Computed values

Compound & Symmetry & Functional & Result \\
\hline
Zn$_{3}$FeInO$_{6}$ & R3m, No. 160 & r2SCAN+U & stabilization energy of the most stable spin configuration found, collinear or not, relative to the trial's own configuration 17.7 meV per magnetic atom; noncollinear stabilization energy with the crystal structure held fixed 20.1 meV per magnetic atom; relative spin angle θ for the closest neighbors that are not collinear 120 deg; energy gain of noncollinear order over the lowest collinear state 17.7 meV per magnetic atom; energy gain of noncoplanar order over the lowest coplanar or collinear state 0.0 meV per magnetic atom; stabilization energy of the lowest collinear or noncollinear state relative to the ferromagnet 241 meV per magnetic atom \\
CdCr$_{2}$Se$_{3}$S & Imm2, No. 44 & r²SCAN & stabilization energy of the most stable spin configuration found, collinear or not, relative to the trial's own configuration 0.0 meV per magnetic atom; noncollinear stabilization energy with the crystal structure held fixed 0.0 meV per magnetic atom; energy gain of noncollinear order over the lowest collinear state 0.0 meV per magnetic atom; energy gain of noncoplanar order over the lowest coplanar or collinear state 0.0 meV per magnetic atom; stabilization energy of the lowest collinear or noncollinear state relative to the ferromagnet 0.0 meV per magnetic atom; magnetization allowing for noncollinear spins 0.46 T \\